First-principles data

At the r2SCAN level, the (010) surface of ZrTi2C (Cmmm) shows a workfunction of 3.28 eV.
According to HSE06, Nb2Ba4O9 (P321) has a formation energy of -3.00 eV/atom.
According to r2SCAN, In5Ag2Na (Immm) has a density of 6.77 g/cm3, an energy relative to the most stable decomposition products of 47 meV per atom, a crystal binding energy relative to isolated atoms of 2.43 eV/atom and a DOS at EF of 0.31 per eV per atom.
At the r2SCAN level, BaNa3Ge3 (P63/m) shows a relative width of the superconducting gap distribution on the Fermi surface in r2SCAN, with any spin-orbit coupling correction of 53 %, a clean-limit λL (r2SCAN, SOC-corrected where applicable) of 137 nm, a clean-limit coherence length (r2SCAN, with any SOC correction) of 191 nm, a λep⟨(ħω)²⟩ in r²SCAN, including any correction for spin–orbit coupling of 108 meV² and an Allen–Dynes logarithmic average frequency of 12.1 meV.
According to r2SCANh, orthorhombic dicadmium stannate has a total magnetic moment per atom of 0.00 Bohr magnetons per atom.
According to r2SCAN, LaMgB5O10 (lanthanum magnesium borate) (P21/c) has a density of 3.94 g/cm3, an energy relative to the most stable decomposition products of -17 meV per atom and a crystal binding energy relative to isolated atoms of 6.74 eV/atom.
According to r2SCAN, Y2ZrO5 (P21/c) (remark: without LO-TO splitting) has a top zone-centre optical mode of 742 cm-1.
According to r2SCAN, Nb2Ca3O8 (I41/a) has a total magnetic moment per atom of 0.00 Bohr magnetons per atom.
According to r2SCAN, Pd2Na3O4 (010) (Cmcm) has a surface energy of 0.40 J/m².
According to r2SCAN+U, CaCr3P4O14 (P21/c) has a rigidity modulus of 41 GPa and a Young's modulus E of 105 GPa.
According to HSE06, SrSnBr4 (C2/m) has a total magnetic moment per atom of 0.00 Bohr magnetons per atom.
At the derived from AMSET without the carriers' screening of phonons (r2SCAN's bands fitted to HSE06's, with spin-orbit coupling), and from the phonons' Boltzmann equation (r2SCAN) level, In2BaAs2 (P2/m) shows a figure of merit zT at 600 K and optimal electron doping, with κl scaled from its 300 K value of 0.227.
At the r2SCAN level, MgHfB4 (Immm) shows a r2SCAN electron-phonon resistivity at 300 K in the lowest-resistivity direction of 11.16 uOhm cm, a r2SCAN electrical resistivity anisotropy ratio (max/min) of 1.26, a r2SCAN electron-phonon resistivity at 77 K in the Ziman approximation of 0.71 uOhm cm, a r2SCAN relative temperature coefficient of the electron-phonon resistivity, d(ln ρ)/dT, at 300 K of 0.539 % per K, a τ_Drude (300 K, r2SCAN) of 18.1 fs and a r2SCAN plasma frequency of 4.65 eV.
At the r2SCAN level, the (10-14) surface of Li2SrAl2Ge2 (R-3m) shows a surface energy of 0.66 J/m².
According to r2SCAN, Ni3NaO6 (C2/m) has a density of 4.27 g/cm3, an energy relative to the most stable decomposition products of -11 meV per atom and a crystal binding energy relative to isolated atoms of 4.39 eV/atom.
At the HSE06 level, Ba2S3 (I41md) shows a theoretical minimum vertical gap between the valence and conduction bands of 2.58 eV.
According to r2SCAN, RuTlCs2F6 (Fm-3m) (remark: the magnetic order is undecided) has a maximum on-site magnetic moment of 0.64 μ_B, a spontaneous magnetization of 0.06 T and an energy advantage of parallel spin alignment over the best alternative arrangement of 0.0 meV per magnetic atom.
According to r2SCAN+rVV10, CaHfAs2O8 (C2/m) has a rigidity modulus of 42 GPa and a Young's modulus E of 104 GPa.
At the r2SCAN+rVV10 level, La3BaTe4 (R-3m) shows a total magnetic moment per atom of 0.00 Bohr magnetons per atom.
At the the Bethe-Salpeter equation (on r2SCAN's bands) level, thortveitite (scandium pyrosilicate) (C2/m) shows a Bethe-Salpeter binding energy Eb of the first singlet exciton of 1.361 eV, a ΔEST of 50.0 meV and an energy difference ΔE between the first non-dark singlet state and the lowest singlet state of 0.000 meV.
At the r2SCAN+rVV10 level, SnCdCuAgSe4 (I-4) shows a volume per atom of 25.8 A^3/atom.
According to r2SCAN, TiMgN2 (P2/c) (temperature: 300) has a κL along the highest-κ direction at 300 K (r2SCAN, BTE) of 7.56 W/mK, an isotropic average of the lattice thermal conductivity tensor at 300 K without isotopic disorder (phonon Boltzmann equation, r2SCAN meta-GGA) of 6.35 W/mK, a r2SCAN BTE 4ph share of heat-carrying phonon scattering at T = 300 K of 22.9 %, a phonon mean free path at which the normalized cumulative κL reaches 0.5 (BTE with r2SCAN, T = 300 K) of 3.5 nm, an aa component of the lattice thermal conductivity tensor at 300 K (BTE with r2SCAN force constants) of 4.69 W/mK and a κL along b at 300 K (r2SCAN, phonon BTE) of 7.03 W/mK.
According to r2SCAN, CrSc2C3 (Pbam) has a rigidity modulus of 129 GPa and a Young's modulus E of 311 GPa.
At the r2SCAN level, NiZnAl4 (I41/amd) shows a density of 4.01 g/cm3, an energy relative to the most stable decomposition products of 9 meV per atom, a crystal binding energy relative to isolated atoms of 3.68 eV/atom and a DOS at EF of 0.30 per eV per atom.